Task: estimate the DFT (LDA) result for rhombohedral NbCrCSi (space group R3m, no. 160) (P = 6 GPa).
Answer: magnetization M 0.00 μ_B/atom

Task: estimate the DFT-PBE result for tetragonal CoAg (space group P4/nmm, no. 129).
Answer: magnetization M 0.86 μ_B/atom

Task: estimate the PBE+U result for hexagonal Gd3Ni7BC (space group P6_3/mmc, no. 194).
Answer: magnetization M 1.80 μ_B/atom

Q: What does DFT-r2SCAN give for orthorhombic RbTlNiO2 (space group Cccm, no. 66)?
A: The magnetization M is 0.42 μ_B/atom.

Q: What does DFT-PBEsol give for orthorhombic Ru3Co (space group Pmm2, no. 25)?
A: The magnetization M is 0.08 μ_B/atom.

Task: estimate the WC result for orthorhombic Fe3C (iron carbide) (space group Pnma, no. 62).
Answer: magnetization M 1.22 μ_B/atom
Experiment gives it a saturation moment per atom of 1.2 μB (cementite, 291 K, average per Fe atom at 18 C).

Q: What does DFT-r2SCAN give for tetragonal Cu2CoF4 (space group P4_122, no. 91)?
A: The magnetization M is 0.00 μ_B/atom.

Task: estimate the DFT (LDA) result for trigonal VZrS2Se2 (space group P-3m1, no. 164).
Answer: magnetization M 0.18 μ_B/atom

Task: estimate the DFT (LDA) result for ζ-FeZn13 ((001) biaxial strain, ε = +1%).
Answer: magnetization M 0.04 μ_B/atom

Q: What does DFT-PBE give for orthorhombic MgCoAu (space group Amm2, no. 38) (P = 5 GPa)?
A: The magnetization M is 0.48 μ_B/atom.

Q: What does DFT-PBE give for tetragonal BaMnSb2 (space group I4/mmm, no. 139) (under +1.8% shear between [110] and [001]) (remark: not the ground state)?
A: The magnetization M is 1.03 μ_B/atom.

Task: estimate the DFT-PBE result for Ni5Zn2B2As (space group P4/mbm).
Answer: magnetization M 0.00 μ_B/atom